DFT results

* TiCuSi (space group Pnma): r2SCAN meta-GGA real part ε_1 of the complex permittivity for 633 nm light 2.5, imaginary part of the dielectric constant at a wavelength of 633 nm 18
* elemental chlorine (space group Cmce, no. 64): r²SCAN+rVV10 shear modulus 6.7 GPa, E 17.0 GPa, Poisson's ratio σ 0.27, theoretical density 2.30 g/cm^3, bulk modulus (K) 11.8 GPa, universal anisotropic index 3.9; vs experimental value: density 2.03 g/cm³ (solid, solid state), bulk modulus 13.1 GPa (solid)
* RbNaTaBr6 (space group P-31c, no. 163): r²SCAN+rVV10 principal component of the electric field gradient at the rubidium site -1.31 ×10²¹ V/m², rubidium electric field gradient (EFG) asymmetry parameter 0.52, unsigned quadrupole coupling constant (QCC) of Rb 4.24 MHz, highest-frequency Rb NQR line 2.22 MHz, principal component of the electric field gradient at the sodium site 0.24 ×10²¹ V/m², sodium electric field gradient (EFG) asymmetry parameter 0.24
* Fr2RbCeCl6 (space group Fm-3m, no. 225): r²SCAN+U μ_0M_s 0.029 T
* cuprous tetrafluoroborate (space group P21/c, no. 14): r2SCAN meta-GGA average Bader charge of Cu 0.82 e, average Bader charge of B 2.52 e, average Bader charge of F -0.83 e
* CeOs2 (space group Fd-3m): r2SCAN meta-GGA (remark: metallic, and in good metals electrons carry most of the heat) bulk-to-shear modulus ratio 9.14, speed of sound (longitudinal) 4.00 km/s, v_t 1.24 km/s, average sound speed v_avg 1.41 km/s, Debye temperature θ_D 159 K, κ_L,min 0.52 W/mK
* Sc4Rh2CuIn (space group R-3m, no. 166): r2SCAN meta-GGA average Bader charge of Sc 1.53 e, average Bader charge of Rh -1.98 e, average Bader charge of Cu -1.15 e, average Bader charge of In -1.01 e
* NaAgCaCl4 (space group Imma, no. 74): r²SCAN+rVV10 nearest-neighbour Ag–Cl distance 2.54 Å, nearest-neighbour Ca–Cl distance 2.70 Å, nearest-neighbour Na–Cl distance 2.73 Å
* lead monoxide (space group Imm2, no. 44): HSE06 hybrid DFT calculated band gap 1.84 eV; vs experimental value: PbO (α, P4/nmm): band gap 1.96 eV (direct)
* Ba2Mg2As3 (space group C2/m, no. 12): r²SCAN+rVV10 electron effective mass along b 0.33 mₑ, electron m* at 11° relative to [101] 0.56 mₑ, electron m* at 10° relative to [10−1] 4.8 mₑ
* Ba2ZnTeO6 (space group Fm-3m): r2SCAN meta-GGA highest-frequency O NQR line 2.42 MHz
* eta-MgZn2: r2SCAN meta-GGA ρλ figure of merit along the worst transport axis 18.1 ×10⁻¹⁶ Ω m²
* WCl6 (space group R-3): r²SCAN+rVV10 E above hull 0.0 meV atom⁻¹, crystal binding energy relative to isolated atoms 3.44 eV per atom, theoretical density 3.74 g/cm^3, formation enthalpy with spin-orbit coupling -1.112 eV per atom; vs experimental value: density 3.52 g/cm³ (rhombohedral, 298 K), formation enthalpy -602.5 kJ/mol (298 K)
* Tl4Mn3Cl10 (space group I4/mmm, no. 139): r²SCAN+U+rVV10 hole effective mass m_h* in the (001) plane 8.2 mₑ, c-axis hole mass m_h,c 3.6 mₑ
* Sc5AgAu4 (space group P4/mmm, no. 123): r2SCAN meta-GGA plasma energy 5.27 eV, v_F,rms 5.88 ×10⁵ m/s, electrical resistivity times electron MFP 10.7 ×10⁻¹⁶ Ω m², lowest Drude plasma frequency 4.63 eV, max. plasma freq. 5.57 eV, best-axis ρλ 9.68 ×10⁻¹⁶ Ω m²
* CuHP2O6 (space group C2/c, no. 15): r²SCAN+rVV10 hole DOS mass m_dh 7.0 mₑ, effective density of states in the valence band at 300 K 4.6e+20 per cm³, splitting of the top two valence bands 0.48 eV
* Y4Ni3Ag (space group Pmm2, no. 25): r2SCAN meta-GGA principal component of the electric field gradient at the silver site -8.67 ×10²¹ V/m², silver electric field gradient (EFG) asymmetry parameter 0.88
* Pd8As (space group I4/mmm, no. 139): r2SCAN meta-GGA interband contribution to ε_2 at 0.5 eV 118, interband contribution to ε_2 at 0.75 eV 89, interband contribution to ε_2 at 1 eV 62, interband contribution to ε_2 at 1.25 eV 47, interband contribution to ε_2 at 1.5 eV 35, interband contribution to ε_2 at 2 eV 20
* TlCrBr3 (space group Pm-3m, no. 221): r²SCAN+U+rVV10 450 nm reflectance 12 %, 550 nm reflectance 8 %, 633 nm reflectance 5 %, 650 nm reflectance 5 %
* Ca2Pt4Ga3 (space group Cmce): r2SCAN meta-GGA mean atomic volume 17.8 Å³/atom
* Pa2AsON (space group P3m1, no. 156): r2SCAN meta-GGA ρλ figure of merit along the worst transport axis 307 ×10⁻¹⁶ Ω m², current spin polarization 90 %
* SrCoTeO5 (space group C2/c, no. 15): r²SCAN+U hole effective mass perpendicular to the bc plane 9.9 mₑ, effective hole mass parallel to b 22 mₑ, c-axis hole mass m_h,c 47 mₑ
* Sc4Cu3Ga (space group R-3m, no. 166): r2SCAN meta-GGA 450 nm reflectance 41 %, 550 nm reflectance 39 %, 633 nm reflectance 43 %, 650 nm reflectance 44 %
* AuAsTe (space group Pca21, no. 29): r²SCAN+rVV10 average Bader charge of Au -0.25 e, average Bader charge of As 0.13 e, average Bader charge of Te 0.12 e